First-principles data

| crystal | space group | system | method | remark | result |
|---|---|---|---|---|---|
| GaN | P63mc | wurtzite structure, in tension along [0001], other stresses relaxed | RPBE | - | true stress at 1% tensile strain 3.09 GPa; true stress at 2.5% tensile strain 7.65 GPa; true stress at 5% tensile strain 14.6 GPa; true stress at 7.5% tensile strain 20.5 GPa; true stress at 10% tensile strain 24.7 GPa; true stress at 12.5% tensile strain 26.1 GPa |
| monoclinic (P21/c) ZrO2 with Y on 6.25% of the cation sites and Ta on 6.25% of the cation sites | - | clamped to the polar phase's (001) plane at +2% biaxial strain, in its own lowest orientation, one quasi-random Zr28Y2Ta2O64 cell | r2SCAN+rVV10 | - | effective number of nearest neighbors of Y 6.7; average bond distance of Y to its bonded neighbors 2.252 Å; effective number of nearest neighbors of Zr 6.6; average bond distance of Zr to its bonded neighbors 2.139 Å; effective number of nearest neighbors of Ta 6.4; average bond distance of Ta to its bonded neighbors 2.041 Å |
| non-crystalline Ga-Zn oxide of metal composition Ga:Zn = 1:2 | - | O atom (neighbours Ga at 1.83 Å (which has 4 O), Zn at 1.90 Å (3 O), Zn at 2.01 Å (4 O); 2.82 Å from the defect) at an O vacancy (charge 0; the missing O was bonded to 1 Ga and 3 Zn; nearest metals Zn at 1.5 Å, Ga at 1.7 Å, Zn at 2.0 Å, Zn at 3.1 Å and Zn at 3.2 Å) | r2SCAN meta-GGA | such values missed their lab check; a learned potential made the glass | electric quadrupole coupling constant C_Q of the O-17 nucleus 4.15 MHz; electric-field-gradient (EFG) asymmetry η 0.08 |
| gaseous NbBr5 | - | - | PBE0-D3(BJ) | - | molecular dipole 0.01 D; HOMO energy, E$_{HOMO}$ -8.23 eV; calculated energy difference between the LUMO and the HOMO 3.97 eV; zero-point vibrational energy (ZPVE) 11.9 kJ mol⁻¹; entropy at 298 K and standard pressure 443 J/(mol K); harmonic wavenumber of the strongest infrared band 297 1/cm |